Computed values

| formula | symmetry | theory | magnetic moment [μB per atom] |
|---|---|---|---|
| BaMn2(PO4)2 | R-3 | r2SCAN+U | 0.00 |